DFT results

IrCoGe2 [Pmn21] (-2% uniaxial strain along [010]) was studied in PET-MAD-S 1.6 (machine-learned potential), where its elastic strain energy equals 4.454 meV atom⁻¹ and its σ (uniaxial, tension positive) equals -5.144 GPa.
Within r²SCAN, Si3Ge2Sn [I-4m2] (+1.2% uniaxial strain along [001]) is found to have an elastic strain energy of 1.025 meV atom⁻¹ and a σ (uniaxial, tension positive) of 1.269 GPa.
zincblende aluminum nitride (+3% uniaxial strain along [001]) was studied in MEAM (force field), where its elastic strain energy equals 3.387 meV atom⁻¹ and its σ (uniaxial, tension positive) equals 3.681 GPa.
Within HISS, PbGe8Si3 [P3m1] (+1.5% shear strain between [1-100] and [11-20]) (remark: doubtful: the k-mesh, or the interpolation on it, may be too coarse) is found to have an elastic strain energy of 1.448 meV atom⁻¹ and a shear component of the stress tensor of 1.244 GPa.
Within MACE-MPA-0 (machine-learned potential), BiNbO4 [C2/c] (+2% biaxial strain in the (001) plane, other dimensions held) is found to have an elastic strain energy of 8.375 meV atom⁻¹ and a mean in-plane normal stress in the tension-positive convention of 4.578 GPa.
magnesium sulfate (MgSO4) [I-4] (-1% uniaxial strain along [001]) was studied in r²SCAN, where its elastic strain energy equals 0.125 meV atom⁻¹ and its σ (uniaxial, tension positive) equals -0.161 GPa.
MgSnBr6 [R-3] (+1.5% biaxial strain in the (0001) plane) was studied in LDA, where its elastic strain energy equals 1.460 meV atom⁻¹ and its mean in-plane normal stress in the tension-positive convention equals 0.640 GPa.
Y4AsP2Se [P2/m] (+1.5% biaxial strain in the (001) plane, other dimensions held) was studied in PET-OMat-S (machine-learned potential), where its elastic strain energy equals 5.912 meV atom⁻¹ and its mean in-plane normal stress in the tension-positive convention equals 2.602 GPa.
Within GGA-PBEsol, AlGa3P2Sb2 [Cmm2] (+1.5% uniaxial strain along [001]) is found to have an elastic strain energy of 1.206 meV atom⁻¹ and a σ (uniaxial, tension positive) of 1.124 GPa.
Na2LaBiTeS3 [Pm] (+0.5% uniaxial strain along [001]) was studied in r²SCAN, where its elastic strain energy equals 0.119 meV atom⁻¹ and its σ (uniaxial, tension positive) equals 0.282 GPa.
Within Stillinger-Weber (force field), Zn3Cd3S2Se4 [P3m1] (-1.6% uniaxial strain along [1-100]) is found to have an elastic strain energy of 1.823 meV atom⁻¹ and a σ (uniaxial, tension positive) of -1.483 GPa.
GaTlMg2Li2O6 [C2] (-0.75% biaxial strain in the (001) plane) was studied in GGA-PBEsol, where its elastic strain energy equals 1.005 meV atom⁻¹ and its mean in-plane normal stress in the tension-positive convention equals -2.192 GPa.